DFT (r2SCAN) gives a neutral Sb interstitial in Cs2SbSnH (P-1) (30-atom cell) a calculated widest band gap in the vicinity of the Fermi level of 0.738 eV and a calculated gap between the highest occupied and lowest unoccupied levels of 0.173 eV.